DFT results

crystal	space group	theory	remark	result
CoMnSe3	C2/m	r2SCAN+rVV10	-	largest atomic moment 3.81 μB; magnetisation 0.50 T; size of the spin polarisation at Fermi level 89 %; lead of parallel spins over the best other order 24 meV per magnetic atom
rhombohedral Ba13Se9S3	R3	r2SCANh	the crystal is unstable	energy to give off solid Se 4.83 eV per Se atom
monoclinic MnCrF7	C2	r2SCAN+U+rVV10	the magnetic order is undecided	net moment 0.33 μB per atom
orthorhombic AsTeCl	Pnma	r2SCAN+rVV10	-	volume 26.8 Å³ per atom